Calculated properties

Task: estimate the rev-vdW-DF2 result for SnGeOF2 (space group C2/m, No. 12).
Answer: volumetric mass density 4.54 g/cm³

Task: estimate the r2SCAN+rVV10 result for InGa2AsP2 (space group Imm2, No. 44).
Answer: volumetric mass density 4.80 g/cm³, decomposition energy (negative if stable) 47 meV atom⁻¹ and crystal binding energy relative to isolated atoms 3.56 eV atom⁻¹

Q: What does r²SCAN give for Cu2BeZn (space group P4/mmm, No. 123)?
A: The volumetric mass density is 7.62 g/cm³, the crystal binding energy relative to isolated atoms is 3.37 eV atom⁻¹ and the D(EF) is 0.237 per eV per atom.

Task: estimate the r²SCAN result for K5Sb2I (space group I4/mcm).
Answer: volumetric mass density 2.80 g/cm³, decomposition energy (negative if stable) 33 meV atom⁻¹ and crystal binding energy relative to isolated atoms 2.15 eV atom⁻¹

Q: What does r²SCAN give for Ho9Ti6TaO28 (space group P1, No. 1)?
A: The volumetric mass density is 7.54 g/cm³ and the decomposition energy (negative if stable) is 28 meV atom⁻¹.

Q: What does r2SCAN+rVV10 give for Mg2NiPdSb2 (space group R3m, No. 160)?
A: The volumetric mass density is 6.54 g/cm³, the decomposition energy (negative if stable) is 9 meV atom⁻¹, the crystal binding energy relative to isolated atoms is 3.64 eV atom⁻¹ and the D(EF) is 0.44 per eV per atom.

Q: What does optB86b-vdW give for (HF)4(NO2F) (space group P1, No. 1)?
A: The volumetric mass density is 1.74 g/cm³ and the decomposition energy (negative if stable) is 10 meV atom⁻¹.

Task: estimate the r2SCAN+rVV10 result for CuIn2Se3I (space group P1, No. 1).
Answer: volumetric mass density 5.50 g/cm³, decomposition energy (negative if stable) 54 meV atom⁻¹ and crystal binding energy relative to isolated atoms 3.25 eV atom⁻¹

Q: What does r²SCAN give for BaPbLuTaO6 (space group R3, No. 146)?
A: The volumetric mass density is 8.98 g/cm³, the decomposition energy (negative if stable) is 11 meV atom⁻¹ and the crystal binding energy relative to isolated atoms is 6.42 eV atom⁻¹.

Q: What does r2SCAN+rVV10 give for K2Be2O3 (space group R-3m, No. 166)?
A: The volumetric mass density is 2.47 g/cm³, the decomposition energy (negative if stable) is 56 meV atom⁻¹ and the crystal binding energy relative to isolated atoms is 4.89 eV atom⁻¹.

Task: estimate the r²SCAN result for RbYS2 (space group R-3m, No. 166).
Answer: volumetric mass density 3.61 g/cm³, decomposition energy (negative if stable) -200 meV atom⁻¹ and crystal binding energy relative to isolated atoms 4.85 eV atom⁻¹

Task: estimate the r2SCAN+rVV10 result for Cs2Hg3Se4 (space group Ibam).
Answer: volumetric mass density 6.81 g/cm³, decomposition energy (negative if stable) -36 meV atom⁻¹ and crystal binding energy relative to isolated atoms 2.38 eV atom⁻¹
As measured, it has a density of 6.83 g/cm³ (orthorhombic, X-ray density).

Task: estimate the GGA-PBEsol result for La4Si2PSe2 (space group P-3m1, No. 164).
Answer: volumetric mass density 5.88 g/cm³ and D(EF) 0.45 per eV per atom

Q: What does r²SCAN give for NiRhH2 (space group R-3m, No. 166)?
A: The volumetric mass density is 9.43 g/cm³, the crystal binding energy relative to isolated atoms is 3.65 eV atom⁻¹ and the D(EF) is 0.59 per eV per atom.

Q: What does GGA-PBEsol give for LaRhP (space group P-6m2)?
A: The volumetric mass density is 7.53 g/cm³ and the D(EF) is 0.67 per eV per atom.

Task: estimate the r²SCAN result for RuP2 (space group Fm-3m, No. 225).
Answer: volumetric mass density 6.04 g/cm³, decomposition energy (negative if stable) 489 meV atom⁻¹, crystal binding energy relative to isolated atoms 4.56 eV atom⁻¹ and D(EF) 0.43 per eV per atom
When RuP2 (Pnnm) is measured, the density is 6.261 g/cm³ (x-ray).

Task: estimate the r²SCAN result for NaLiBe2F6 (space group P43212, No. 96).
Answer: volumetric mass density 2.46 g/cm³, decomposition energy (negative if stable) 34 meV atom⁻¹ and crystal binding energy relative to isolated atoms 4.89 eV atom⁻¹

Task: estimate the r²SCAN result for LuAlTeO6 (space group P312, No. 149).
Answer: volumetric mass density 6.82 g/cm³, decomposition energy (negative if stable) -7 meV atom⁻¹ and crystal binding energy relative to isolated atoms 5.60 eV atom⁻¹

Task: estimate the r²SCAN result for Bi2SnS4 (space group R-3m, No. 166).
Answer: volumetric mass density 5.94 g/cm³, decomposition energy (negative if stable) 45 meV atom⁻¹ and crystal binding energy relative to isolated atoms 3.21 eV atom⁻¹

Q: What does r²SCAN give for Hg2MoO4 (space group Cmcm, No. 63)?
A: The volumetric mass density is 6.86 g/cm³, the decomposition energy (negative if stable) is 11 meV atom⁻¹ and the crystal binding energy relative to isolated atoms is 3.93 eV atom⁻¹.

Q: What does r²SCAN give for BaAl2TeI6 (space group P1, No. 1)?
A: The volumetric mass density is 4.06 g/cm³, the decomposition energy (negative if stable) is 24 meV atom⁻¹ and the crystal binding energy relative to isolated atoms is 3.04 eV atom⁻¹.

Task: estimate the r2SCAN+rVV10 result for LiMgBr3 (space group R-3, No. 148).
Answer: volumetric mass density 3.76 g/cm³, decomposition energy (negative if stable) 23 meV atom⁻¹ and crystal binding energy relative to isolated atoms 3.28 eV atom⁻¹

Q: What does r2SCAN+rVV10 give for KGaTe2 (space group I-42d)?
A: The volumetric mass density is 4.30 g/cm³, the decomposition energy (negative if stable) is 51 meV atom⁻¹ and the crystal binding energy relative to isolated atoms is 3.03 eV atom⁻¹.

Task: estimate the r2SCAN+rVV10 result for NaAsF6 (space group Pn-3, No. 201).
Answer: volumetric mass density 3.15 g/cm³, decomposition energy (negative if stable) 11 meV atom⁻¹ and crystal binding energy relative to isolated atoms 3.80 eV atom⁻¹

Q: What does GGA-PBEsol give for Rh3Bi2Se2 (space group C2/m, No. 12)?
A: The volumetric mass density is 10.34 g/cm³ and the D(EF) is 0.51 per eV per atom.

Task: estimate the r²SCAN result for Ca2RhBN2 (space group P4/mmm).
Answer: volumetric mass density 4.34 g/cm³, crystal binding energy relative to isolated atoms 5.20 eV atom⁻¹ and D(EF) 0.028 per eV per atom

Task: estimate the r2SCAN+rVV10 result for V2O5 (space group Cc, No. 9).
Answer: volumetric mass density 3.37 g/cm³ and crystal binding energy relative to isolated atoms 5.93 eV atom⁻¹
Measurements on V2O5 (Pmmn) find a density of 3.357 g/cm³ and a cohesive energy of 5.6292 eV per atom (0 K).

Task: estimate the r2SCAN+rVV10 result for RbSn2IBr4 (space group I4/mcm, No. 140).
Answer: volumetric mass density 4.62 g/cm³, decomposition energy (negative if stable) 28 meV atom⁻¹ and crystal binding energy relative to isolated atoms 2.96 eV atom⁻¹

Task: estimate the r²SCAN result for Zr2CoCuSn2 (space group P3m1, No. 156).
Answer: volumetric mass density 8.06 g/cm³, decomposition energy (negative if stable) -16 meV atom⁻¹, crystal binding energy relative to isolated atoms 4.88 eV atom⁻¹ and D(EF) 0.10 per eV per atom

Q: What does r²SCAN give for K2YScO4 (space group C2/m, No. 12)?
A: The volumetric mass density is 3.86 g/cm³, the decomposition energy (negative if stable) is 20 meV atom⁻¹ and the crystal binding energy relative to isolated atoms is 5.65 eV atom⁻¹.

Task: estimate the r2SCAN+rVV10 result for fluorite ThO2.
Answer: volumetric mass density 10.05 g/cm³, decomposition energy (negative if stable) -372 meV atom⁻¹ and crystal binding energy relative to isolated atoms 8.27 eV atom⁻¹
When it is measured, the density is 10.01 g/cm³ (bulk density of ceramic product) and the cohesive energy is 8.022 eV per atom (heats of formation).

Q: What does r2SCAN+rVV10 give for K3Na3As2 (space group P21/m, No. 11)?
A: The volumetric mass density is 2.33 g/cm³, the decomposition energy (negative if stable) is 12 meV atom⁻¹ and the crystal binding energy relative to isolated atoms is 2.05 eV atom⁻¹.